First-principles data

- [VOF5]³⁻ in aqueous solution, octahedral, spin multiplicity 2: B3LYP-D4/C-PCM with 12 explicit outer waters av. V–F bond distance 1.995 Å, ⟨r(V–O_oxo)⟩ 1.609 Å, no. of H-bonds donated to outer H₂O 0.00, count of accepted hydrogen bonds from outer-sphere water 11
- [VF2(H2O)4]+ in water, octahedral, S = 1: B3LYP-D4/C-PCM with 12 explicit outer waters av. V–F bond distance 1.888 Å, average V–OH₂ bond length 2.062 Å, no. of H-bonds donated to outer H₂O 8, count of accepted hydrogen bonds from outer-sphere water 3